DFT results

phonons alone in r2SCAN, at 300 K gives LiNi₂Al₄ (space group R3̄m) a r2SCAN electron mean free path at 300 K of 15.1 nm.